Within HISS + transition-state theory with r²SCAN prefactors, interstitial H in amorphous InGaZnO4 of low density (4.75 g/cm³) (mean over samples) (remark: a learned potential made the glass; the activation energy is too high, to judge by measurements) is found to have a log₁₀(D / cm² s⁻¹) in charge state +1 at 100 °C of -23.1, a log₁₀(D / cm² s⁻¹) in charge state +1 at 200 °C of -18.5, a log₁₀(D / cm² s⁻¹) in charge state +1 at 300 °C of -15.6 and a log₁₀(D / cm² s⁻¹) in charge state +1 at 400 °C of -13.5.